Simulation summary

SbI3Cl2F6 (No. 2)
functional: DFT (LDA)
shear modulus (VRH average): 9.77 GPa
VRH-averaged elastic modulus E: 25.74 GPa
highest Gamma-point phonon wavenumber of the calculated cell: 605.6 cm-1
Poisson's ratio (Voigt–Reuss–Hill average): 0.318

In2AlAs2Sb(100) surface (No. 44), 6.4 Å thick film
functional: PW91
remark: doubtful: it includes the strain energy of another functional's geometry
specific surface energy: 0.49 J m⁻²

In2TeSe (R3m), sheet, 1 layer
functional: PBE+D3(BJ)
remark: doubtful
IP: 5.29 eV

MgSnN2 (P-6m2), neutral Li interstitial, 32-atom cell, from the pure elements
functional: DFT-PBE
E_form: -0.64 eV

La4PN3 (No. 221)
functional: DFT-PBE
enthalpy of formation: -1.16 eV atom⁻¹

BN (No. 187), two-dimensional crystal, 1L nanosheet
functional: DFT (LDA)
EA: 1.53 eV
expt.: BN (cubic, F-43m): electron affinity = -0.3 eV

NbRu2Al (Fm-3m), neutral Ru-on-Al antisite, 32-atom cell, from the pure elements
functional: DFT-PBE
E_form: 3.31 eV

SnGeO4 (P21/m)
functional: HSE06@PBE
computed band-gap energy: 3.06 eV